an extra O atom in amorphous Ru70Ta30, mean over cells, at the highest saddle of the easiest endless path by r2SCAN (remark: a learned potential made the glass) -> distance from O to the nearest host atom 1.98 Å, coordination number of O 4
pristine (111) facet of Cu, ordered monolayer of the thiol C6H6S (R-SH → RS* + ½ H2, R = phenyl), 3.64 molecules per nm², 1 per cell by r²SCAN+rVV10 on rev-vdW-DF2 geometries (remark: this kind of calculation missed its lab check; without the metal adatoms that real thiolates bind; such changes were mostly too negative) -> change in work function on coating -1.05 eV